Task: estimate the PBEsol result for ScSi2NbO8 [I-4m2] (+3.6% biaxial strain in the (001) plane).
Answer: reciprocal of the direction-averaged inverse hole effective mass 2.152 mₑ, strain-induced change in total energy 27.76 meV atom⁻¹ and mean in-plane normal stress in the tension-positive convention 11.15 GPa

Task: estimate the r²SCAN result for Zr2N2S [P63/mmc] (+1.5% shear strain between [1-100] and [11-20]).
Answer: reciprocal of the direction-averaged inverse hole effective mass 0.480 mₑ, strain-induced change in total energy 0.672 meV atom⁻¹ and τ 0.988 GPa

Q: What does PBE give for chalcopyrite ZnSiP2 [I-42d] (on the lattice of ZnGeP2)?
A: The reciprocal of the direction-averaged inverse hole effective mass is 0.265 mₑ.
Measurements on unstrained ZnSiP2 (I-42d) find a hole mass of 0.4 m_e.

Q: What does r²SCAN give for Na3SbO4 (trisodium antimonate) [P-43n] (+2% biaxial strain in the (111) plane, other dimensions held)?
A: The reciprocal of the direction-averaged inverse hole effective mass is 3.307 mₑ.

Task: estimate the GFN1-xTB (tight binding) result for SnSi7C8 [R3m] (-1% biaxial strain in the (0001) plane).
Answer: reciprocal of the direction-averaged inverse hole effective mass 1.360 mₑ

Q: What does PBEsol+D3(BJ) give for LiCuO [I4/mmm]?
A: The reciprocal of the direction-averaged inverse hole effective mass is 2.560 mₑ.

Q: What does RPBE give for Al2PAs [Ima2]?
A: The reciprocal of the direction-averaged inverse hole effective mass is 0.282 mₑ and the energy relative to the R3m ordering is -0.756 meV atom⁻¹.

Task: estimate the LAK result for LiBiV4O12 [P-1] (at 2.5 GPa).
Answer: reciprocal of the direction-averaged inverse hole effective mass 1.024 mₑ

Task: estimate the LDA result for InGaS2 [R3m] (-2% biaxial strain in the (0001) plane).
Answer: reciprocal of the direction-averaged inverse hole effective mass 0.309 mₑ, strain-induced change in total energy 6.851 meV atom⁻¹ and mean in-plane normal stress in the tension-positive convention -2.510 GPa

Q: What does PBEsol give for a sheet of InGaSeTe (+2.4% biaxial strain in its plane)?
A: The reciprocal of the direction-averaged inverse hole effective mass is 0.200 mₑ, the strain-induced change in total energy is 7.778 meV atom⁻¹ and the mean in-plane stress (σ_xx + σ_yy)/2 (negative in compression) is 1.439 N/m.

Task: estimate the PBEsol+D3 result for an isolated sheet of AgBP2S6 (-1.5% biaxial strain in its plane) (remark: doubtful: it relaxed to a cell whose proportions differ from the given one's by over 8%).
Answer: reciprocal of the direction-averaged inverse hole effective mass 0.640 mₑ, strain-induced change in total energy 3.654 meV atom⁻¹ and mean in-plane stress (σ_xx + σ_yy)/2 (negative in compression) -1.294 N/m

Q: What does rSCAN give for PbCdS2 [P3m1] (remark: doubtful)?
A: The reciprocal of the direction-averaged inverse hole effective mass is 0.764 mₑ.

Task: estimate the PBE result for BaTe2 (barium ditelluride) [I4/mcm].
Answer: reciprocal of the direction-averaged inverse hole effective mass 0.380 mₑ

Q: What does PBEsol give for Sn2SiGeO8 [Imm2]?
A: The reciprocal of the direction-averaged inverse hole effective mass is 1.373 mₑ.

Task: estimate the PBE result for CsPbClI2 [P4/mmm].
Answer: reciprocal of the direction-averaged inverse hole effective mass 0.175 mₑ

Q: What does r²SCAN give for SrZnF4 [Cmc21] (remark: doubtful)?
A: The reciprocal of the direction-averaged inverse hole effective mass is 2.292 mₑ.

Task: estimate the r²SCAN+D3(BJ) result for H2SeO3 [P1] (at 6 GPa).
Answer: reciprocal of the direction-averaged inverse hole effective mass 1.754 mₑ

Q: What does r²SCAN give for alpha-PbO2-type SnO2 [Pbcn] (remark: doubtful)?
A: The reciprocal of the direction-averaged inverse hole effective mass is 2.236 mₑ.

Q: What does PBEsol give for Y2GeO5 (yttrium oxyorthogermanate) [C2/c] (-1.2% biaxial strain in the (100) plane) (remark: doubtful)?
A: The reciprocal of the direction-averaged inverse hole effective mass is 2.999 mₑ.

Q: What does WC give for cubic BaTiO3 [Pm-3m] (+1.5% uniaxial strain along [110])?
A: The reciprocal of the direction-averaged inverse hole effective mass is 1.119 mₑ, the strain-induced change in total energy is 2.533 meV atom⁻¹ and the axial stress under uniaxial loading (tensile positive) is 4.285 GPa.

Task: estimate the LDA result for Mo2Se3Te [P3m1].
Answer: reciprocal of the direction-averaged inverse hole effective mass 1.136 mₑ

Q: What does LDA give for Cs2LiSbI6 [Fm-3m] (+1.5% biaxial strain in the (001) plane)?
A: The reciprocal of the direction-averaged inverse hole effective mass is 0.702 mₑ, the strain-induced change in total energy is 2.019 meV atom⁻¹ and the mean in-plane normal stress in the tension-positive convention is 0.542 GPa.

Task: estimate the r²SCAN+D3(BJ) result for realgar (arsenic(II) sulfide).
Answer: reciprocal of the direction-averaged inverse hole effective mass 1.169 mₑ

Q: What does PBEsol give for Ba2CoSe2O6Cl2 [Pnnm] (remark: doubtful)?
A: The reciprocal of the direction-averaged inverse hole effective mass is 6.500 mₑ.